* interstitial H near the interface of HfO2 on Ga-terminated GaAs(001), 2.5 Å into the GaAs from interface 2, the lower cation-terminated (001) face of GaAs against HfO2, bonded to 1 As at charge +1, bonded to 1 Ga at charge -1: TASK (remark: one site in one model; shallow levels aren't counted; its depth differs with its charge) stable charge with the Fermi level at the VBM of GaAs 1 e, stable charge with the Fermi level at the CBM of GaAs -1 e